When Cs2SnH2F4 (space group C2/m, no. 12) is calculated with r2SCAN+rVV10, the density is 4.64 g/cm^3, the energy relative to competing phases is 31 meV/atom and the crystal binding energy relative to isolated atoms is 3.63 eV/atom.
When LuMgPd2 (space group P63/mmc) is calculated with r2SCAN, for the best-conducting or the mean polarisation (remark: above a zero of ε1 at 2.46 eV that is too damped to count), the lowest plasmon energy (best-conducting or mean polarization) is 9.75 eV.
We ran G0W0@r2SCAN (with r2SCAN's spin-orbit coupling added) on LiSbO3 (space group R3c, no. 161) and found that its calculated smallest direct gap from G0W0 with spin-orbit coupling is 4.55 eV and its smallest vertical gap minus band gap by single-shot GW including spin-orbit effects is 0.11 eV.
When CuAsTe2 (space group P6_3mc, no. 186) is calculated with PBE, averaged at 300 K, the average hole effective mass is 0.72 m_e.
We ran HSE06 hybrid DFT on NaLiPb2F6 (space group R3) and found that its calculated lowest direct bandgap is 5.80 eV.
We ran r2SCAN meta-GGA on Gd3B2N4 (space group Immm, no. 71) and found that its atomic volume is 12.4 Å3/atom.
When TlInCl2 (space group P21/m) is calculated with r2SCAN+rVV10, the calculated lowest direct bandgap is 1.81 eV.
We ran HSE06 hybrid DFT on SiPCl (space group Pca2_1, no. 29) and found that its calculated lowest direct bandgap is 3.85 eV.
When Cs2Hg3Sn2S8 (space group P-1) is calculated with r2SCAN+rVV10 (remark: without LO-TO splitting), the highest Γ-point phonon frequency is 356 cm⁻¹.
When SrTl2 (space group P63/mmc) is calculated with linear response in PBEsol, the electron-phonon coupling constant λ is 0.30.
When Pb2NbW2O8 (lead niobium tungsten oxide) (space group Pmmm, no. 47) is calculated with r2SCAN, from the Fermi surface, the mean free-carrier plasma frequency ω_pl is 4.02 eV.
When the Li-Sc-In compound Li2ScIn (space group Fm-3m, no. 225) is calculated with r2SCAN+rVV10, the highest Γ-point phonon frequency without LO–TO splitting is 395 cm⁻¹, the frequency of the lowest-lying optical mode is 151 cm⁻¹ and the frequency of Sc vibrating in phase with its periodic images is 177 cm⁻¹.
When SrCu2O2 (strontium copper oxide) (space group I4_1/amd, no. 141) (temperature: 300, bands: hse06, carriers: holes, doping: 19) is calculated with strained cells' levels (r2SCAN, without spin-orbit coupling), the hole deformation potential Ξ_h is 0.9 eV.
When the Pt-Cd-Pb compound PtCdPb (space group F-43m, no. 216) is calculated with r2SCAN meta-GGA, the net magnetization is 0.00 Bohr magnetons per atom.
When stibioclaudetite (SbAsO3) (space group P2_1/c, no. 14) is calculated with r2SCAN+D4, the density is 5.05 g/cm^3 and the energy relative to competing phases is -18 meV/atom.
We ran r2SCAN, for the best-conducting or the mean polarisation on 1T-TaS2 (space group P-3m1, no. 164) and found that its threshold energy for interband transitions to give ε″ = 1 (most conductive or averaged polarisation) is 0.73 eV and its lowest plasmon energy (best-conducting or mean polarization) is 21.35 eV.
We ran r2SCAN meta-GGA on Li2Hg (space group P6/mmm) and found that its flat-surface absorptance averaged over the solar spectrum is 16 %, its plasmonic FOM (−Re ε/Im ε) at 555 nm is 3.22, its R(555 nm) is 86 %, its light transmittance τ_v of a layer of thickness 10 nm under daylight illumination is 40 %, its reflectance difference between polarizations at 555 nm is 4 points and its second-highest principal plasma energy divided by the highest is 0.83.
We ran PBEsol, at 300 K with vibrations on the Y-Ag-Au compound Y2AgAu2 (space group I4/mmm, no. 139) and found that its vibrationally corrected PBEsol equilibrium volume at 300 K is 21.77 Å3/atom.
When SrF2 (space group Pnma) is calculated with HSE06 hybrid DFT, the net magnetization is 0.00 Bohr magnetons per atom.
We ran HSE06+D3 on PtSbAs (space group P2_13, no. 198) and found that its calculated band gap is 0.63 eV.
We ran HSE06 hybrid DFT on Li2BeO2 (space group P-3m1) and found that its calculated band gap is 7.17 eV.
When LaCuTeSe (space group Pmmn, no. 59) is calculated with r2SCAN meta-GGA, the formation energy per atom is -1.34 eV/atom.
We ran PBEsol, harmonic on the La-Au-Al compound LaAu2Al2 (space group I4/mmm, no. 139) (element: Au) and found that its lowest zone-centre optic phonon wavenumber calculated with PBEsol (negative when imaginary) is 67 cm⁻¹, its PBEsol wavenumber of the highest mode at q = 0 with no LO-TO correction is 290 cm⁻¹, its min ω_ph(q) over cell-doubling q (PBEsol, < 0 if imaginary) is 42 cm⁻¹, its most negative phonon frequency (PBEsol, 0 if no imaginary modes) is 0 cm⁻¹, its highest phonon frequency calculated with PBEsol is 300 cm⁻¹ and its PBEsol mean phonon frequency ⟨ω⟩ is 155 cm⁻¹.
When Hg3In2Se6 (space group R3) is calculated with r2SCAN+rVV10, the hole effective mass in the heaviest direction is 2.32 m_e, the splitting between the top two valence bands at the VBM is 0.01 eV, the minimum energy separation to the next conduction band for states near the CBM is 1.38 eV, the minimum energy spacing between the highest and second-highest valence bands near the band edge is 0.00 eV, the absolute CBM offset between spin channels is 0.00 eV and the depth of the highest opposite-spin valence state below the valence band maximum is 0.00 eV.